Calculated properties

## NiSbBO₅ (C2/c, no. 15)
r2SCAN+U results
dNN(B–O): 1.48 angstrom
dNN(Ni–O): 1.96 angstrom
dNN(Sb–O): 1.96 angstrom

## CsAc(TeO3)2 (C2/c)
DFT (r2SCAN) results
dNN(Te–O): 1.86 angstrom
dNN(Ac–O): 2.56 angstrom
dNN(Cs–O): 3.01 angstrom

## Yb5Pb3 (P63/mcm)
DFT (r2SCAN) results
dNN(Yb–Pb): 3.11 angstrom

## Pt-Ag-Au compound Pt₂AgAu (C2/m, no. 12)
DFT (r2SCAN) results
smallest silver–silver separation d_min: 2.78 angstrom
smallest gold–gold separation d_min: 2.78 angstrom
smallest platinum–platinum separation d_min: 2.78 angstrom

## C₉H₈N₂O₇S (P1̄, no. 2)
r2SCAN+rVV10 results
smallest carbon–carbon separation d_min: 1.37 angstrom
dNN(O–S): 1.46 angstrom

## NaGaSiSe4 (Cmcm)
r2SCAN+rVV10 results
dNN(Si–Se): 2.28 angstrom
dNN(Ga–Se): 2.41 angstrom
dNN(Na–Se): 2.93 angstrom

## CrSnS₃ (chromium tin sulfide) (R3̄, no. 148)
r2SCAN+rVV10 results
dNN(Cr–S): 2.40 angstrom
dNN(Sn–S): 2.46 angstrom

## Sc-Rh-Cu compound Sc₂RhCu (Fm3̄m, no. 225)
DFT (r2SCAN) results
dNN(Sc–Cu): 2.79 angstrom
dNN(Sc–Rh): 2.79 angstrom

## SrSiF6 (Fm-3m)
DFT (r2SCAN) results
dNN(Si–F): 1.69 angstrom
dNN(Sr–F): 2.41 angstrom

## Na2PaSnTe4 (P2/m)
r2SCAN+rVV10 results
dNN(Pa–Te): 3.05 angstrom
dNN(Sn–Te): 3.15 angstrom
dNN(Na–Te): 3.21 angstrom

## BaCu₃S₃ (barium copper sulfide) (R3̄, no. 148)
DFT (r2SCAN) results
dNN(Cu–S): 2.31 angstrom
dNN(Ba–S): 3.12 angstrom

## Ti₃HfC₂Sb₂ (P3m1, no. 156)
DFT (r2SCAN) results
dNN(Ti–C): 2.18 angstrom
dNN(Hf–C): 2.26 angstrom
dNN(Ti–Sb): 2.88 angstrom

## YKP₂S₆ (P1̄, no. 2)
DFT (r2SCAN) results
dNN(P–S): 2.01 angstrom
dNN(Y–S): 2.79 angstrom
dNN(K–S): 3.15 angstrom

## Ba₆Si₂Sb (Immm, no. 71)
DFT (r2SCAN) results
smallest silicon–silicon separation d_min: 2.45 angstrom
dNN(Ba–Si): 3.30 angstrom
dNN(Ba–Sb): 3.59 angstrom

## Ti-Mo compound TiMo₅ (C2/m, no. 12)
DFT (r2SCAN) results
smallest molybdenum–molybdenum separation d_min: 2.69 angstrom
dNN(Ti–Mo): 2.72 angstrom

## Sr-Ca-Au-Sn compound Sr₃CaAu₆Sn₄ (R3̄m, no. 166)
DFT (r2SCAN) results
dNN(Au–Sn): 2.83 angstrom
dNN(Ca–Au): 3.05 angstrom
dNN(Sr–Au): 3.10 angstrom

## Fe₈N₃ (iron nitride) (C2, no. 5)
DFT (r2SCAN) results
dNN(Fe–N): 1.90 angstrom

## C₁₅H₁₀BrClO₃S (P1̄, no. 2)
r2SCAN+rVV10 results
dNN(C–H): 1.08 angstrom
dNN(C–O): 1.36 angstrom
smallest carbon–carbon separation d_min: 1.37 angstrom
dNN(O–S): 1.44 angstrom
dNN(C–Cl): 1.74 angstrom
dNN(C–Br): 1.89 angstrom

## SrInGa (Imm2)
DFT (r2SCAN) results
smallest gallium–gallium separation d_min: 2.78 angstrom
dNN(In–Ga): 2.83 angstrom
dNN(Sr–Ga): 3.30 angstrom
dNN(Sr–In): 3.34 angstrom

## Ba₅CaTe₆ (barium calcium telluride) (C2/m, no. 12)
r2SCAN+rVV10 results
dNN(Ca–Te): 3.31 angstrom
dNN(Ba–Te): 3.45 angstrom

## AuHF₆ (C2, no. 5)
r2SCAN+rVV10 results
dNN(H–F): 1.15 angstrom
dNN(Au–F): 1.87 angstrom

## Cu2Mn3Ti(PO4)6 (P1)
r2SCAN+U results
dNN(P–O): 1.49 angstrom
dNN(Mn–O): 1.83 angstrom
dNN(Ti–O): 1.85 angstrom
dNN(Cu–O): 1.94 angstrom

## EuGe2-type CaSi2 (P-3m1)
DFT (r2SCAN) results
smallest silicon–silicon separation d_min: 2.39 angstrom
dNN(Ca–Si): 3.03 angstrom

## TlNiPu2S4 (Cmcm)
DFT (r2SCAN) results
dNN(Ni–S): 2.28 angstrom
dNN(Pu–S): 2.71 angstrom
dNN(Tl–S): 3.25 angstrom

## Tl₃PmHo₂Se₆ (thallium promethium holmium selenide) (C2/m, no. 12)
r2SCAN+rVV10 results
dNN(Ho–Se): 2.85 angstrom
dNN(Pm–Se): 2.92 angstrom
dNN(Tl–Se): 3.25 angstrom

## Ca3CdBr8 (R-3m)
r2SCAN+rVV10 results
dNN(Cd–Br): 2.82 angstrom
dNN(Ca–Br): 2.88 angstrom

## Sc-Fe-Pt compound Sc₂Fe₃Pt (P6₃/mmc, no. 194)
DFT (r2SCAN) results
smallest iron–iron separation d_min: 2.42 angstrom
dNN(Fe–Pt): 2.61 angstrom
dNN(Sc–Pt): 2.94 angstrom

## RbCeSnSe₃ (rubidium cerium tin selenide) (P2₁/m, no. 11)
r2SCAN+rVV10 results
dNN(Sn–Se): 2.64 angstrom
dNN(Ce–Se): 2.93 angstrom
dNN(Rb–Se): 3.43 angstrom

## Y2Rh5GaB2 (P4/mbm)
DFT (r2SCAN) results
dNN(Rh–B): 2.23 angstrom
dNN(Rh–Ga): 2.69 angstrom
dNN(Y–B): 2.70 angstrom

## Sr2Ag4ZnIn3 (P-4m2)
DFT (r2SCAN) results
dNN(Ag–In): 2.73 angstrom
dNN(Ag–Zn): 2.73 angstrom
dNN(Sr–In): 3.56 angstrom

## CuZn₄Te₄O₁₂Cl₂ (P1̄, no. 2)
DFT (r2SCAN) results
dNN(Cu–O): 1.89 angstrom
dNN(Te–O): 1.89 angstrom
dNN(Zn–O): 1.92 angstrom
dNN(Zn–Cl): 2.41 angstrom

## Ca₃N₄ (calcium nitride) (C2/m, no. 12)
DFT (r2SCAN) results
smallest nitrogen–nitrogen separation d_min: 1.14 angstrom
dNN(Ca–N): 2.33 angstrom